bare W(110) surface, SiH2I2 adsorbed on a full inhibitor layer of butanethiol (bound by BuSH → C4H9S* + ½ H2; 6.1 per nm²), 1.48 nm² cell, gas at 10 Pa by transition-state theory on r2SCAN+rVV10 (remark: not checked against measurements; with estimated vibrations) -> log10 of the equilibrium site occupancy (fraction of sites) by the intact molecule at 400 °C, neglecting reactions -11.6
HfO2 (amorphous, bare surface), bis(ethylcyclopentadienyl)ruthenium adsorbed, 1.19 nm² cell, gas at 10 Pa by transition-state theory on HSE06-D3(BJ)//r2SCAN+rVV10 (remark: not checked against measurements; crowded by its periodic images; one patch of a glass that a learned potential made) -> log10 of the equilibrium site occupancy (fraction of sites) by the intact molecule at 250 °C, neglecting reactions 0.0
pristine TiN(100), Mo(CO)6 adsorbed on a full inhibitor layer of acetylacetone (enol) (bound by Hacac → C5H7O2* + ½ H2; 3.4 per nm²), 1.78 nm² cell, gas at 10 Pa by transition-state theory on r2SCAN+rVV10 (remark: not checked against measurements; its electronic state is in doubt; with estimated vibrations) -> log10 of the equilibrium site occupancy (fraction of sites) by the intact molecule at 250 °C, neglecting reactions -9.6
amorphous SiO2 surface with an OH density of 4.1 nm⁻², MoO2Cl2 adsorbed on a full inhibitor layer of benzoic acid (bound by PhCOOH + OH* → C7H5O2* + H2O; 3.4 per nm²), 1.45 nm² cell, gas at 10 Pa by transition-state theory on rev-vdW-DF2//r2SCAN+rVV10 (remark: not checked against measurements; one patch of a glass that a learned potential made; the slab has a lower form; with estimated vibrations) -> log10 of the equilibrium site occupancy (fraction of sites) by the intact molecule at 400 °C, neglecting reactions -10.7